Simulation summary

We ran DFT (PBEsol) on the CaFe2PAs (100) surface (#107) (7.7 Å film) (remark: doubtful: it includes the strain energy of another functional's geometry) and found that its γ_surf is 1.9 J m⁻². We ran DFT-LDA on the (11-20) surface of gallium aluminum nitride (GaAlN2) (#156) (9.5 Å film) (remark: doubtful: it includes the strain energy of another functional's geometry) and found that its γ_surf is 2.2 J m⁻². When the (110) surface of gallium antimonide (GaSb) (4.4 Å film) is calculated with r2SCAN+D4, the γ_surf is 0.6 J m⁻². When the B27 TiSi (001) surface (9.9 Å film) is calculated with DFT (PBEsol) (remark: doubtful: it includes the strain energy of another functional's geometry), the γ_surf is 2.7 J m⁻². We ran r2SCAN meta-GGA on the (010) surface of lithium chromium oxide (Li2CrO3) (#9) (12.7 Å film) (remark: doubtful: it includes the strain energy of another functional's geometry) and found that its γ_surf is 0.9 J m⁻². When the (11-20) surface of cadmium zinc oxide (CdZn3O4) (#156) (8.2 Å film) is calculated with DFT (PBEsol), the γ_surf is 0.9 J m⁻². When the (110) surface of RuCoNiAl intermetallic (#216) (8.1 Å film) is calculated with r2SCAN meta-GGA (remark: doubtful: it includes the strain energy of another functional's geometry), the γ_surf is 2.1 J m⁻². We ran BLYP on the tetragonal Zr2Fe (101) surface (4.2 Å film) (remark: doubtful: it includes the strain energy of another functional's geometry) and found that its γ_surf is 1.4 J m⁻². We ran DFT (PBE) on the monoclinic Cr3Te4 (001) surface (12.3 Å film) and found that its γ_surf is 0.8 J m⁻². We ran DFT-LDA on the (110) surface of Heusler Co2MnSi (Fm-3m) (3.9 Å film) and found that its γ_surf is 2.6 J m⁻². We ran PET-MAD-S 1.6 (machine-learned potential) on the (11-20) surface of gallium selenide (GaSe) (#194) (7.7 Å film) and found that its γ_surf is -0.1 J m⁻². When the (101) surface of Bi2O2Se (I4/mmm) (7.5 Å film) is calculated with DFT-LDA (remark: doubtful: it includes the strain energy of another functional's geometry), the γ_surf is 0.6 J m⁻². We ran DFT (PBE) on the (100) surface of sodium manganese phosphide (NaMnP) (#129) (3.8 Å film) and found that its γ_surf is 0.9 J m⁻². We ran DFT (PBEsol) on the (100) surface of TaVN2 (Imm2) (5.7 Å film) and found that its γ_surf is 3.4 J m⁻². When the (110) surface of Rb3BrI2 (P4/mmm) (6.0 Å film) is calculated with PET-OMAD-S (machine-learned potential), the γ_surf is 0.1 J m⁻². When the (010) surface of Mg2Zn4S3Te3 (Cm) (18.5 Å film) is calculated with PBEsol+D3(BJ) (remark: doubtful: it includes the strain energy of another functional's geometry), the γ_surf is 0.5 J m⁻². We ran DFT (PBE) on the Pd (110) surface (13.9 Å film) and found that its γ_surf is 1.7 J m⁻². Experimentally, Pd (fcc, Fm-3m) has a mean surface energy of 2.1 J/m². When the (10-10) surface of NiFe intermetallic (#166) (5.0 Å film) is calculated with SevenNet-0 (machine-learned potential), the γ_surf is 2.2 J m⁻². We ran DFT (PBE) on the (010) surface of NiCu2 intermetallic (#71) (7.2 Å film) and found that its γ_surf is 1.7 J m⁻². We ran DFT (PBEsol) on the (110) surface of HfSiO4 (I41/amd) (7.0 Å film) and found that its γ_surf is 1.4 J m⁻². When the (11-20) surface of indium aluminum arsenide (In4AlAs5) (#160) (4.3 Å film) is calculated with PET-OMAD-S (machine-learned potential), the γ_surf is 0.5 J m⁻². When the (100) surface of ZrCuSiAs (P4/nmm) (3.7 Å film) is calculated with DFT (PBE), the γ_surf is 1.4 J m⁻². We ran DFT (PBEsol) on the (11-20) surface of IrCu intermetallic (#187) (4.0 Å film) and found that its γ_surf is 2.6 J m⁻². We ran DFT (PBEsol) on the (100) surface of hafnium zirconium oxide (HfZrO4) (#4) (10.2 Å film) (remark: doubtful: it includes the strain energy of another functional's geometry) and found that its γ_surf is 1.7 J m⁻². When the (010) surface of MgLa2TiO6 (P21/c) (11.3 Å film) is calculated with SevenNet-0 (machine-learned potential), the γ_surf is 1.0 J m⁻². We ran DFT (PBEsol) on the MoGeSi (100) surface (#107) (4.9 Å film) (remark: doubtful: it includes the strain energy of another functional's geometry) and found that its γ_surf is 2.4 J m⁻². We ran vdW-DF on the alpha′-CoFe (110) surface (11.9 Å film) and found that its γ_surf is 2.3 J m⁻². We ran DFT (PBEsol) on the (11-20) surface of CdZn4Se5 (R3m) (8.1 Å film) and found that its γ_surf is 0.4 J m⁻². When the cubic Na3Bi (110) surface (16.1 Å film) is calculated with PBEsol+D3(BJ) (remark: doubtful: it includes the strain energy of another functional's geometry), the γ_surf is 0.6 J m⁻². When the Al4P2AsSb (010) surface (#8) (4.1 Å film) is calculated with DFT (PBE), the γ_surf is 0.5 J m⁻². We ran RPBE on the (10-10) surface of aluminum nitride (AlN) (10.8 Å film) (remark: doubtful: it includes the strain energy of another functional's geometry) and found that its γ_surf is 2.0 J m⁻². We ran vdW-DF-cx on the (0001) surface of molybdenum tin silicide (MoSnSi) (#153) (4.7 Å film) (remark: doubtful: it includes the strain energy of another functional's geometry) and found that its γ_surf is 1.4 J m⁻².